DFT results

r2SCAN run on ErIrSi3 (space group I4mm, No. 107), +1.6% uniaxial strain along [001], other dimensions held finished: calculated band-gap energy = 0.00 eV
HSE06+D3 run on TiBr2Cl (space group Amm2, No. 38), -1% biaxial strain in the (100) plane finished: calculated band-gap energy = 1.70 eV
HSE06 run on Pu3Ga (space group P4mm, No. 99) finished: calculated band-gap energy = 0.00 eV
HSE06 run on CsPtO6I (space group P312) finished: calculated band-gap energy = 3.51 eV
HSE06 run on URe2 (space group Cmcm) finished: calculated band-gap energy = 0.00 eV
HSE06 run on Ti9Al3CN2 (space group P-3m1) finished: calculated band-gap energy = 0.00 eV
HSE06 run on MgLa2NiIn (space group P4/mmm, No. 123), +1.5% shear strain between [110] and [001] finished: calculated band-gap energy = 0.00 eV
HSE06 run on CoAu2Ni2 (space group I4mm), on the lattice of CoPd2Ni2 finished: calculated band-gap energy = 0.00 eV
PBEsol+D3(BJ) run on SrLaAgSe3 (space group C2/m, No. 12), +1.5% biaxial strain in the (010) plane, other dimensions held finished: calculated band-gap energy = 0.96 eV
r2SCAN run on MoMn2Al5 (space group I4/mmm), -1.5% uniaxial strain along [100] finished: calculated band-gap energy = 0.00 eV
r2SCAN run on Al4Fe2IrRh (space group P4/mmm, No. 123) finished: calculated band-gap energy = 0.00 eV
MS1 run on Y3Se2 (space group R-3m, No. 166) finished: calculated band-gap energy = 0.00 eV
HSE06 run on YAlO3 (space group Pnma), +3% biaxial strain in the (100) plane finished: calculated band-gap energy = 7.03 eV
HSE06 run on ZrBi (space group P213) finished: calculated band-gap energy = 0.00 eV
HSE06 run on MgSc2ZrO (space group P4/mmm, No. 123) finished: calculated band-gap energy = 0.00 eV
HSE06 run on TiAu4 (space group I4/m, No. 87), +1.5% uniaxial strain along [100], other dimensions held finished: calculated band-gap energy = 0.00 eV